compound  case  theory  remark  result
non-crystalline In-Ga oxide of metal composition In:Ga = 3:1  O atom (neighbours In at 2.06 Å (which has 5 O), In at 2.09 Å (4 O), In at 2.14 Å (6 O); 3.53 Å from the defect) at an O vacancy (charge +2; the missing O was bonded to 3 In; nearest metals In at 2.5 Å, In at 2.6 Å, In at 2.9 Å, Ga at 3.1 Å and In at 3.2 Å)  r2SCAN  such values missed their lab check; a learned potential made the glass; includes a lasting rearrangement of the glass  oxygen-17 quadrupolar coupling C_Q 5.36 MHz; EFG asymmetry parameter η 0.45
H2O* → OH* + H* on ethylbenzene-precovered Mo(110) (1.7 molecules/nm²)  1.75 nm² cell, PhEt: ethylbenzene  RPBE//rev-vdW-DF2  the search may have missed a lower arrangement of the layer  forward barrier Ea,fwd, referenced to the adsorbed reactant 0.75 eV; reverse activation barrier from the separately adsorbed products 1.77 eV